Crystal  Symmetry  System  Functional  Result
LaCuO3  R-3c  (10-14) surface  r2SCAN+U  ionization potential 6.02 eV
NaBi2SbO6  P21/c  no spin  r2SCAN+rVV10  volume 14.4 Å³ per atom
monoclinic AgIn(SeO$_4$)$_2$(112)  C2/m  -  r2SCAN  surface energy 0.38 J/m²
Sr2TaP2  P-1  -  r2SCAN  net magnetic moment 0.00 μB per atom
monoclinic Fe$_2$CuAuP$_2$  Pm  -  r2SCAN+rVV10  largest atomic moment 2.12 μB; magnetisation 0.00 T; size of the spin polarisation at Fermi level 0.00 %; lead of parallel spins over the best other order -40 meV per magnetic atom
Fe2GaVO6  R3  -  r2SCAN+U  bulk modulus 222 GPa
orthorhombic Fe$_5$Ni$_5$Si$_6$  Amm2  double counting: fixed, bands: r2scan, kelvin: 600  r2SCAN+DMFT at 600 K with a fixed double counting, paramagnetic  paramagnet's gap by DMFT 0.0 eV; paramagnet's largest lasting local moment along one axis by DMFT 0.95 μB; largest instantaneous local moment along one axis by DMFT 1.92 μB
rhombohedral MgMnFe$_4$O$_8$  R3m  -  r2SCAN+U  largest atomic moment 4.04 μB; magnetisation 0.00 T; lead of parallel spins over the best other order -155.1 meV per magnetic atom
trigonal TiFe$_2$Ni$_4$Zn$_2$Al$_3$  P-3m1  -  r2SCAN  bulk modulus 138 GPa
triclinic IrMoO$_5$  P-1  -  r2SCAN+rVV10  density 7.78 g/cm³; energy above competing phases 35 meV/atom; cohesive energy 5.56 eV/atom; states at Fermi level 0.25 per eV per atom
CuAl2-type Mn$_2$B  -  -  r2SCAN  bulk modulus 218 GPa
CuHgSbSe3  P213  -  r2SCAN+rVV10  net magnetic moment 0.00 μB per atom